DFT results

rev-vdW-DF2 predicts that Co(CO)₃ on Co/Si-terminated CoSi₂(110) has a shortest bond from adsorbate Co to surface Si of 2.29 Å, a shortest bond from adsorbate Co to surface Co of 2.50 Å, a shortest bond from adsorbate C to surface Co of 1.98 Å, a longest Co-C bond length within the adsorbate of 1.89 Å and a longest C-O bond length within the adsorbate of 1.17 Å.

rev-vdW-DF2 gives Co(acac) adsorbed on Co/Si-terminated CoSi(100) (acac: acetylacetonate) a shortest bond from adsorbate Co to surface Si of 2.18 Å, a shortest bond from adsorbate Co to surface Co of 2.48 Å, a shortest bond from adsorbate C to surface Co of 2.11 Å, a shortest bond from adsorbate O to surface Si of 1.71 Å, a longest C-C bond length within the adsorbate of 1.51 Å and a Co-O bond length within the adsorbate of 1.85 Å.

r²SCAN+rVV10 predicts that CoCp2 adsorbed on bare Si(100), with buckled dimers (p(2×2)) (undissociated, 0.85 molecules/nm²) (remark: partly dissociated, with a bond stretched by over 18%) has a shortest bond from adsorbate Co to surface Si of 2.25 Å, a shortest bond from adsorbate C to surface Si of 1.93 Å, a largest change in Co-C bond length on adsorption of 1.274 Å, a largest change in C-C bond length on adsorption of 0.106 Å and a largest change in C-H bond length on adsorption of 0.022 Å.

r²SCAN+rVV10 predicts that dicobalt hexacarbonyl tert-butylacetylene adsorbed on bare C54-TiSi2(001) (undissociated, 0.64 molecules/nm²) (remark: partly dissociated, with a bond stretched by over 18%; the thin slab distorts; the surface is metastable, as it has a lower form) has a shortest bond from adsorbate Co to surface Si of 2.35 Å, a shortest bond from adsorbate C to surface Ti of 2.04 Å, a shortest bond from adsorbate C to surface Si of 1.91 Å, a shortest bond from adsorbate H to surface Ti of 2.07 Å, a shortest bond from adsorbate O to surface Ti of 1.91 Å and a largest change in Co-Co bond length on adsorption of 0.744 Å.

r²SCAN+rVV10 predicts that CoCp(CO)2 adsorbed on dried amorphous SiO2, with strained, exposed Si and 1.4 free OH per nm² (undissociated, 0.69 molecules/nm²) (remark: one small patch, and a learned potential made the glass; the surface is metastable, as it has a lower form; at best metastable, as a reacted form is lower in r2SCAN+rVV10) has a shortest bond from adsorbate Co to surface Si of 2.62 Å and a largest change in Co-C bond length on adsorption of 0.022 Å.